Calculated properties

formula & space group & system & functional & remark & result \\
\hline
monoclinic ordered In$_{0.6}$Al$_{0.4}$P (100) & C2 & 18.1 Å thick film & PBEsol & - & EA 4.11 eV \\
AgBrCl & - & neutral Ag vacancy in a sheet, 36-atom cell, from the pure elements & optB88-vdW & doubtful: it includes the strain energy of another functional's geometry & defect formation enthalpy ΔH$_f$ 1.79 eV \\
ilmenite TiNiO$_3$ & R-3 & Sc$_{Ni}$ center, substituted fraction x = 1/8 & r2SCAN & not the ground state & lattice parameter a 5.040 Å; cell length c 13.83 Å; mean dopant-site bond length (CN = 6) 2.103 Å; ΔV$_{atom}$/V$_{atom}$ 1.401 % \\
rhombohedral ordered Hf$_{0.375}$Zr$_{0.5}$Ti$_{0.125}$N & R-3m & B$_{N}$ center (next to 3 Hf and 3 Zr), substituted fraction x = 1/16 & r2SCAN & doubtful & energy of substitution 2.38 eV \\
monoclinic VNbC & C2/m & neutral Nb$_{V}$ center, 36-atom host supercell, chemical potentials taken from the elemental phases & r2SCAN+SOC & doubtful: it includes the strain energy of another functional's geometry & defect formation enthalpy ΔH$_f$ -0.18 eV \\
Zn4SSeTe2 & I-42m & - & r2SCAN & - & formation enthalpy -0.70 eV per atom \\
Al8N4P2SbAs & Pm & - & HSE06 & doubtful: it includes the strain energy of another functional's geometry & E$_{mix}$ (ref. Al$_4$N$_2$PAs and Al$_4$N$_2$PSb, both R3m) 61.91 meV per atom \\
orthorhombic AuSr$_2$ & Pnnm & - & r2SCAN & - & average volume per atom 41.6 A^3/atom \\
monoclinic Ge$_2$BiSb$_3$Te$_8$ & Pm & - & HSE06 & doubtful: it includes the strain energy of another functional's geometry & E$_{mix}$ (ref. GeBi$_2$Te$_4$ and GeSb$_2$Te$_4$, both R-3m) 0.094 meV per atom \\
MoIr3 & P63/mmc & Ta substituting for Mo, 1 in 6 & PBEsol & - & lattice parameter a 5.487 Å; cell length c 4.382 Å; mean dopant-site bond length (CN = 12) 2.739 Å; ΔV$_{atom}$/V$_{atom}$ 0.518 % \\
rhombohedral CdAt$_2$ & R-3m & neutral At$_{Cd}$ center (site 1 of 2), 24-atom supercell & r2SCAN+D3(BJ) & - & average outward relaxation of the first-neighbor shell around the defect 0.288 Å; maximum host-atom displacement Δr$_{max}$ 0.289 Å \\
hexagonal Sn$_2$In$_3$RhSr$_3$ & P-62m & - & HSE06 & - & near-Fermi-level density of states (DOS, window half-width ≈ 0.2 eV) 0.576 states/eV per atom \\
monoclinic GaBNP & C2/m & freestanding sheet, 3 layers thick & HSE06+D3 & - & EA 3.70 eV \\
ZrPt6Zn5 & C2/m & neutral Zn vacancy (site 3 of 3), 36-atom cell & HISS & doubtful & near-Fermi-level density of states (DOS, window half-width ≈ 0.4 eV) 0.202 states/eV per atom \\
cubic Li$_8$SO$_3$ & Pm-3m & - & PBEsol & - & crystallographic density D$_x$ 1.927 g/cm^3; average nearest-neighbor distance 2.092 Å; lattice parameter a 4.888 Å; mean separation ⟨d⟩ between sulfur and its 8 closest neighbors 2.240 Å; mean separation ⟨d⟩ between oxygen and its 8 closest neighbors 2.079 Å \\
InGaAs2 & R3 & neutral In vacancy (site 2 of 2), 32-atom cell, from the pure elements & HSE06 & doubtful: it includes the strain energy of another functional's geometry & defect formation enthalpy ΔH$_f$ 2.76 eV \\